NiPd₃Zn (space group C2/c, #15); r²SCAN with spin–orbit coupling; Ni orbital moment for magnetization along [2 0 −3]: 0.074 Bohr magnetons
Mn2RhSi (space group F-43m); r²SCAN with spin–orbit coupling; Rh orbital moment for magnetization along [1 −1 1]: 0.008 Bohr magnetons; Si orbital moment for magnetization along [1 −1 1]: -0.003 Bohr magnetons; Rh orbital moment for magnetization along [110]: 0.020 Bohr magnetons; Si orbital moment for magnetization along [110]: 0.000 Bohr magnetons
Y₃Fe₇Ga₂ (space group R-3m, #166); r²SCAN with spin–orbit coupling; Ga orbital magnetic moment (spin quantization axis along c): -0.001 Bohr magnetons; local orbital moment on Ga for spin quantisation along the a axis: -0.003 Bohr magnetons
Sc₂Ru₃Zn (space group R-3m, #166); r²SCAN with spin–orbit coupling; Ru orbital magnetic moment (spin quantization axis along c): 0.027 Bohr magnetons; local orbital moment on Ru for spin quantisation along the a axis: 0.033 Bohr magnetons
Fe2PdPt3 (space group Fddd); r²SCAN with spin–orbit coupling; local orbital moment on Fe for spin quantisation along the a axis: 0.074 Bohr magnetons; local orbital moment on Pd for spin quantisation along the a axis: 0.000 Bohr magnetons; Fe orbital magnetic moment (spin quantization axis along c): 0.077 Bohr magnetons; Pd orbital magnetic moment (spin quantization axis along c): 0.006 Bohr magnetons
ScCoAs2 (space group P4/nmm); r²SCAN with spin–orbit coupling; local orbital moment on Co for spin quantisation along the a axis: 0.016 Bohr magnetons
MnRh₄Zn₃ (space group Pmmm, #47); r²SCAN with spin–orbit coupling; Mn orbital magnetic moment (spin quantization axis along b): 0.030 Bohr magnetons; Mn orbital magnetic moment (spin quantization axis along c): 0.022 Bohr magnetons
V₅Mn₄Ru (space group P4/mmm, #123); r²SCAN with spin–orbit coupling; Ru orbital magnetic moment (spin quantization axis along c): 0.032 Bohr magnetons; local orbital moment on Ru for spin quantisation along the a axis: 0.030 Bohr magnetons
NbFeAl₂ (space group P4/mmm, #123); r²SCAN with spin–orbit coupling; Fe orbital magnetic moment (spin quantization axis along c): 0.039 Bohr magnetons; local orbital moment on Fe for spin quantisation along the a axis: 0.038 Bohr magnetons
VCr3 (space group Cmcm); r²SCAN with spin–orbit coupling; V orbital magnetic moment (spin quantization axis along c): -0.020 Bohr magnetons
NiMnTeS (space group R3m, #160); r²SCAN with spin–orbit coupling; local orbital moment on Te for spin quantisation along the a axis: 0.014 Bohr magnetons; local orbital moment on S for spin quantisation along the a axis: -0.006 Bohr magnetons
Tl₂RuBr₂Cl₄ (space group C2/m, #12); r²SCAN with spin–orbit coupling; Ru orbital magnetic moment (spin quantization axis along b): 0.138 Bohr magnetons; Br orbital magnetic moment (spin quantization axis along b): 0.016 Bohr magnetons; ruthenium orbital moment m_orb for the [−0.15 0 1] spin direction: 0.112 Bohr magnetons
FeCoRh₆ (space group P4/mmm, #123); r²SCAN with spin–orbit coupling; Fe orbital magnetic moment (spin quantization axis along c): 0.060 Bohr magnetons; local orbital moment on Fe for spin quantisation along the a axis: 0.064 Bohr magnetons
SrAg₂MnS₄ (space group I-42m, #121); r²SCAN with spin–orbit coupling; Mn orbital magnetic moment (spin quantization axis along c): -0.010 Bohr magnetons; local orbital moment on Mn for spin quantisation along the a axis: 0.006 Bohr magnetons
Ni₂PtGa (space group P4/mmm, #123); r²SCAN with spin–orbit coupling; Ni orbital magnetic moment (spin quantization axis along c): 0.025 Bohr magnetons; Ga orbital magnetic moment (spin quantization axis along c): -0.002 Bohr magnetons; local orbital moment on Ni for spin quantisation along the a axis: 0.009 Bohr magnetons; local orbital moment on Ga for spin quantisation along the a axis: 0.002 Bohr magnetons
HfZr2Fe9 (space group R-3m); r²SCAN with spin–orbit coupling; Hf orbital magnetic moment (spin quantization axis along c): -0.039 Bohr magnetons; Zr orbital magnetic moment (spin quantization axis along c): -0.017 Bohr magnetons; local orbital moment on Hf for spin quantisation along the a axis: -0.043 Bohr magnetons; local orbital moment on Zr for spin quantisation along the a axis: -0.023 Bohr magnetons
MnCoNi14 (space group Amm2); r²SCAN with spin–orbit coupling; Mn orbital magnetic moment (spin quantization axis along b): 0.015 Bohr magnetons; Mn orbital magnetic moment (spin quantization axis along c): 0.015 Bohr magnetons; Co orbital magnetic moment (spin quantization axis along c): 0.075 Bohr magnetons
LiAcCrH₆ (space group P-6m2, #187); r²SCAN with spin–orbit coupling; Cr orbital magnetic moment (spin quantization axis along c): -0.010 Bohr magnetons
MnNi15As4 (space group P4/mmm); r²SCAN with spin–orbit coupling; Mn orbital magnetic moment (spin quantization axis along c): 0.014 Bohr magnetons; Mn orbital moment for magnetization along [110]: 0.015 Bohr magnetons
CrMnRh₂ (space group Cmmm, #65); r²SCAN with spin–orbit coupling; Cr orbital magnetic moment (spin quantization axis along c): 0.013 Bohr magnetons; Mn orbital magnetic moment (spin quantization axis along c): 0.021 Bohr magnetons; local orbital moment on Cr for spin quantisation along the a axis: 0.011 Bohr magnetons; local orbital moment on Mn for spin quantisation along the a axis: 0.023 Bohr magnetons
TiFe₂Pt₉ (space group P4/mmm, #123); r²SCAN with spin–orbit coupling; local orbital moment on Fe for spin quantisation along the a axis: 0.057 Bohr magnetons; Fe orbital magnetic moment (spin quantization axis along c): 0.058 Bohr magnetons
ordered TiFeRhIn₀.₅Ga₀.₅ (space group P-4m2, #115); r²SCAN with spin–orbit coupling; Rh orbital magnetic moment (spin quantization axis along c): 0.014 Bohr magnetons; local orbital moment on Fe for spin quantisation along the a axis: 0.056 Bohr magnetons
D019 Fe3Ga (space group P63/mmc); r²SCAN with spin–orbit coupling; Fe orbital magnetic moment (spin quantization axis along c): 0.052 Bohr magnetons; local orbital moment on Fe for spin quantisation along the a axis: 0.054 Bohr magnetons
LuCrO₂ (space group P2/c, #13); r²SCAN with spin–orbit coupling; Cr orbital magnetic moment (spin quantization axis along c): -0.017 Bohr magnetons; Cr orbital magnetic moment (spin quantization axis along b): -0.016 Bohr magnetons
Sc₃ZrCo (space group C2/m, #12); r²SCAN with spin–orbit coupling; zirconium orbital moment m_orb for the [1 0 0.60] spin direction: -0.003 Bohr magnetons; cobalt orbital moment m_orb for the [1 0 0.60] spin direction: 0.049 Bohr magnetons; Zr orbital magnetic moment (spin quantization axis along b): 0.000 Bohr magnetons
PbMgMnBr₆ (space group P-31c, #163); r²SCAN with spin–orbit coupling; Mn orbital magnetic moment (spin quantization axis along c): 0.014 Bohr magnetons; Mn orbital moment for magnetization along [1 −1 0]: 0.013 Bohr magnetons
Fe₇Al₂ (space group P-3m1, #164); r²SCAN with spin–orbit coupling; Al orbital magnetic moment (spin quantization axis along c): -0.002 Bohr magnetons; local orbital moment on Al for spin quantisation along the a axis: -0.002 Bohr magnetons
YFe₅Ga₇ (space group Imm2, #44); r²SCAN with spin–orbit coupling; Y orbital magnetic moment (spin quantization axis along c): -0.006 Bohr magnetons; local orbital moment on Y for spin quantisation along the a axis: -0.014 Bohr magnetons
CoPdB (space group Fdd2, #43); r²SCAN with spin–orbit coupling; Co orbital magnetic moment (spin quantization axis along b): 0.028 Bohr magnetons
Zr₂FeRu₅B₂ (space group P4/mbm, #127); r²SCAN with spin–orbit coupling; local orbital moment on Fe for spin quantisation along the a axis: 0.058 Bohr magnetons
Cr2TaSe6 (space group C2/m); r²SCAN with spin–orbit coupling; Cr orbital magnetic moment (spin quantization axis along b): 0.003 Bohr magnetons; Ta orbital magnetic moment (spin quantization axis along b): -0.005 Bohr magnetons; chromium orbital moment m_orb for the [0.46 0 1] spin direction: -0.001 Bohr magnetons; tantalum orbital moment m_orb for the [0.46 0 1] spin direction: -0.013 Bohr magnetons
Mn2FeGaO6 (space group P1); r²SCAN with spin–orbit coupling; iron orbital moment m_orb for the [−0.23 1 −0.58] spin direction: 0.021 Bohr magnetons; iron orbital moment m_orb for the [−0.68 0.47 1] spin direction: 0.021 Bohr magnetons